DFT results

HSE06 ΔSCF predicts that a Ga atom (bonded to 6 O at 1.94 to 2.10 Å; 7.0 Å into the β-Ga2O3 from the interface) in a stack of amorphous SiO2 on β-Ga2O3(-201) (remark: atoms' shifts narrowly missed their lab check; one small model of the interface) has a Ga 2p photoemission peak shift on the binding-energy scale, measured from the mean position inside the β-Ga2O3 of -0.06 eV.

HSE06 predicts that P replacing Mo in 2H-MoS2 (remark: this charge state isn't settled) has a nearest-neighbour P–S distance, charge state 0 of 2.18 Å, a P off-site displacement, q = 0 of 0.64 Å, a nearest-neighbour P–S distance, charge state -1 of 2.20 Å, a P off-site displacement, q = -1 of 0.61 Å, a nearest-neighbour P–S distance, charge state -3 of 2.26 Å and a P off-site displacement, q = -3 of 0.55 Å.

transition-state theory on HSE06-D3(BJ)//r²SCAN+rVV10 gives the reaction [C2H5O]* + Mo(PhEt)2 → [C2H5O]Mo(PhEt)* + PhEt (Mo(PhEt)2 = bis(ethylbenzene)molybdenum) at a full inhibitor layer of ethanol (bound by EtOH + OH* → C2H5O* + H2O; 5.4 per nm²) on amorphous Al2O3 surface with an OH density of 7.2 nm⁻² (1.11 nm² slab cell, gas phase at 10 Pa) (remark: not checked against measurements; an unconfirmed saddle; crowded by its periodic images; one patch of a glass that a learned potential made; the slab has a lower form; with estimated vibrations) an Arrhenius Ea of the reaction from the adsorbed state at 250 °C of 3.00 eV and a log10 k_fwd (k_fwd in s⁻¹, adsorbed reactant) at 250 °C of -16.7.

PBE0-D3(BJ)//ωB97X-D3(BJ) predicts that the gas-phase ion-pair formation e⁻ + Sn(OH)(OiPr) → Sn(OH)⁻ + OiPr⁺ (rearranged) + e⁻ (remark: not checked against measurements) has a thermochemical threshold Eth(0 K) of 8.19 eV.

B2GP-PLYP-D3(BJ)//ωB97X-D3(BJ) gives the gas-phase dissociative ionization e⁻ + Sb(SH) → Sb + SH⁺ + 2 e⁻ (remark: not checked against measurements) a thermochemical threshold Eth(0 K) of 12.63 eV.

HSE06 predicts that S replacing O in m-HfO2 (at the O site with 3 Hf neighbors (average distance 2.08 Å), spin moment 0 μB in the +2 charge state and 1 μB in the +1 charge state) (remark: it has rearranged away from the named sites; one charge is never the lowest (negative U); such barriers missed their lab check, and real ones can be far lower) has a Marcus barrier for electron capture in charge state +2 of 0.08 eV.

r²SCAN+rVV10//rev-vdW-DF2 predicts that the reaction cyclo[C(CCH2)CCHCHCH]* → cyclo[CCCHCHCH]* + CH2C* on Ru/Si-terminated CsCl-type RuSi(110) (remark: the same calculation in rev-vdW-DF2 missed its lab check) has an ETS − EIS, with the adsorbed reactant as initial state of 1.79 eV.

r²SCAN+rVV10 predicts that a 6-atom Cu cluster on β-Si3N4(0001) with 6.0 Si-H and 6.0 NH per nm² (most stable three-dimensional or standing geometry) has a minimum Cu-Cu interatomic distance in the cluster of 2.28 Å, a d_min to surface H of 1.52 Å, a net Bader charge of the cluster of -0.06 e, a net Hirshfeld spin moment of the cluster of 0.0 Bohr magnetons and an E_adh (vs. isolated cluster at its as-adsorbed geometry, positive if bound) of 2.55 eV.

LDA on r²SCAN+rVV10 geometries gives the short-circuited Ru(0001)/Pca2_1-Hf0.5Zr0.5O2(111)/Ru(0001) heterostructure (6 cation planes thick, ordered alloy, hcp Ru strained to fit the film, abrupt single-domain model, polarization counted from cubic fluorite, with 1 O added for each outermost cation at its top interface, at the bottom electrode) (remark: the same calculation in r2SCAN+rVV10 missed its lab check; includes any change in the interface's bonding) a ferroelectric modulation of the electron barrier height (polarisation away from minus towards the electrode) of -0.15 eV.

HSE06-D3(BJ)//r²SCAN+rVV10 predicts that the reaction [C2H3O2]H* + Hf(NMe2)4 → [C2H3O2]Hf(NMe2)3* + HNMe2 (Hf(NMe2)4 = tetrakis(dimethylamido)hafnium) at a full inhibitor layer of acetic acid (bound by AcOH + OH* → C2H3O2* + H2O; 3.9 per nm²), less one molecule per cell, on amorphous Ta2O5 surface with an OH density of 4.7 nm⁻² (1.27 nm² periodic slab model) (remark: not checked against measurements; one patch of a glass that a learned potential made; the slab has a lower form) has a transition-state level, with the zero of energy at the separated reactants of -1.25 eV, an activation energy from the adsorbed state of 0.27 eV, a reaction energy to the adsorbed products, relative to the separated reactants of -2.90 eV and a ΔE_rxn (separated reactants → separated products) of -2.22 eV.

HSE06 ΔSCF on r²SCAN+rVV10 geometries gives a C atom (in C3H7Cl2Si; bonded to 3 H and C) of reacted Si(nPr)Cl3 (split into C3H7Cl2Si (on O and Zr) and Cl (on Zr)) on hydroxylated (-111) surface of monoclinic ZrO2 with 4.5 bridging OH groups per nm² (adsorbed at a surface density of 0.75 × 10¹⁴ per cm²) (remark: not checked against measurements; other products may be lower) a core-level C 1s binding-energy shift (relative to C bonded to 3 H and C in gaseous Si(nPr)Cl3) of -1.59 eV.

r²SCAN+rVV10//rev-vdW-DF2 gives NH2 on γ-phase TiAl(110) with Al termination (periodic surface cell of 1.37 square nanometres) (remark: not checked against measurements; the surface itself rearranges; at best metastable in rev-vdW-DF2; lies above a mixture of thinner and denser layers in rev-vdW-DF2; may be far too high, as forms that rebuild the surface were set aside; the slab's lower magnetic state isn't used) an average formation energy per adsorbate with respect to NH3 and H2 gases, 14.6 adsorbates/nm² of -0.45 eV.